Within PET-OMat-S (machine-learned potential), La₅NS₄(112̄0) surface in R3̄m (7.9 Å thick film) is found to have a surface energy σ of 0.84 J/m^2. A neutral vacant tin site (4-fold site) in Ca₂Rh₄Sn₃Sb in P4̄m2 (30-atom simulation cell, with respect to the elemental phases) was studied in HSE (remark: doubtful: it includes the strain energy of another functional's geometry), where its defect formation enthalpy ΔH_f equals 1.80 eV. Lead substituting for indium (site 6 of 6) in In₆GaAs₇ in Cm (sublattice concentration 1/18) was studied in SevenNet-l3i5+D3(BJ) (machine-learned potential), where its substitution energy equals 0.80 eV. Within HSE06+SOC, LiNbO3-type zinc metastannate is found to have a computed maximum gap around the Fermi energy of 3.127 eV and a computed HOMO-LUMO energy gap ΔE_HL of 3.127 eV. In the lab, it shows a band gap of 3.4 eV.